Computed values

Compound  Space group  Functional  Result
trigonal Mg6Ga10Al  P-31m, No. 162  DFT-r2SCAN  4s-projected electron count per Ga site in the occupied bands 1.4; mean energy of the filled gallium 4s states measured from the Fermi level -5.73 eV; 4p-projected electron count per Ga site in the occupied bands 2.4; mean energy of the filled gallium 4p states measured from the Fermi level -3.41 eV; 3p-projected electron count per Al site in the occupied bands 2.3; mean energy of the filled aluminum 3p states measured from the Fermi level -3.80 eV
KInSiSe3  P-1  r²SCAN+rVV10  3p-projected electron count per K site in the occupied bands 6.0; centre of gravity of the occupied K 3p states with respect to the top of the valence band -14.29 eV; 5s-projected electron count per In site in the occupied bands 1.8; centre of gravity of the occupied In 5s states with respect to the top of the valence band -3.27 eV; 5p-projected electron count per In site in the occupied bands 1.1; 3p-projected electron count per Si site in the occupied bands 2.3
GeSi2As4  I-42m  DFT-r2SCAN  4p-projected electron count per As site in the occupied bands 3.5; centre of gravity of the occupied As 4p states with respect to the top of the valence band -3.60 eV
Ca2In5Bi  Pbam  DFT-r2SCAN  6p-projected electron count per Bi site in the occupied bands 3.6; mean energy of the filled bismuth 6p states measured from the Fermi level -2.62 eV
CsKGeTeS2  C2/m  r²SCAN+rVV10  5p-projected electron count per Cs site in the occupied bands 6.0; centre of gravity of the occupied Cs 5p states with respect to the top of the valence band -8.04 eV; 3p-projected electron count per K site in the occupied bands 6.0; centre of gravity of the occupied K 3p states with respect to the top of the valence band -13.46 eV; 4s-projected electron count per Ge site in the occupied bands 1.2; centre of gravity of the occupied Ge 4s states with respect to the top of the valence band -9.65 eV
triclinic Ag2PbNpCl8  P-1, No. 2  r²SCAN+U  4d-projected electron count per Ag site in the occupied bands 9.9; centre of gravity of the occupied Ag 4d states with respect to the top of the valence band -1.86 eV; 6s-projected electron count per Pb site in the occupied bands 2.0; centre of gravity of the occupied Pb 6s states with respect to the top of the valence band -6.74 eV; 6p-projected electron count per Pb site in the occupied bands 1.2; 6d-projected electron count per Np site in the occupied bands 2.1
Ti6Nb2Mo  P-3m1  DFT-r2SCAN  3d-projected electron count per Ti site in the occupied bands 2.9; mean energy of the filled titanium 3d states measured from the Fermi level -1.24 eV; 4d-projected electron count per Nb site in the occupied bands 4.5; mean energy of the filled niobium 4d states measured from the Fermi level -1.53 eV; 4d-projected electron count per Mo site in the occupied bands 5.6; mean energy of the filled molybdenum 4d states measured from the Fermi level -1.60 eV
orthorhombic Ba2AgGe3  Fddd, No. 70  DFT-r2SCAN  5p-projected electron count per Ba site in the occupied bands 6.0; mean energy of the filled barium 5p states measured from the Fermi level -13.83 eV; 4d-projected electron count per Ag site in the occupied bands 9.8; mean energy of the filled silver 4d states measured from the Fermi level -5.22 eV; 4s-projected electron count per Ge site in the occupied bands 1.5; mean energy of the filled germanium 4s states measured from the Fermi level -8.52 eV
Sc4Zn2Al5  P2/m  DFT-r2SCAN  3d-projected electron count per Sc site in the occupied bands 2.0; mean energy of the filled scandium 3d states measured from the Fermi level -1.61 eV; 3d-projected electron count per Zn site in the occupied bands 9.9; mean energy of the filled zinc 3d states measured from the Fermi level -7.47 eV; 3p-projected electron count per Al site in the occupied bands 2.5; mean energy of the filled aluminum 3p states measured from the Fermi level -2.69 eV
trigonal LaAu2ZnAl2  P-3m1, No. 164  DFT-r2SCAN  3d-projected electron count per Zn site in the occupied bands 10; mean energy of the filled zinc 3d states measured from the Fermi level -7.94 eV; 3p-projected electron count per Al site in the occupied bands 2.6; mean energy of the filled aluminum 3p states measured from the Fermi level -3.41 eV
monoclinic TiW  P21/m, No. 11  DFT-r2SCAN  3d-projected electron count per Ti site in the occupied bands 2.9; mean energy of the filled titanium 3d states measured from the Fermi level -1.39 eV; 5d-projected electron count per W site in the occupied bands 5.1; mean energy of the filled tungsten 5d states measured from the Fermi level -2.16 eV
tetragonal La4In2C  I41/amd, No. 141  DFT-r2SCAN  5d-projected electron count per La site in the occupied bands 2.1; 4f-projected electron count per La site in the occupied bands 0.2; mean energy of the filled lanthanum 4f states measured from the Fermi level -1.37 eV; 5s-projected electron count per In site in the occupied bands 1.2; mean energy of the filled indium 5s states measured from the Fermi level -5.31 eV; 5p-projected electron count per In site in the occupied bands 2.1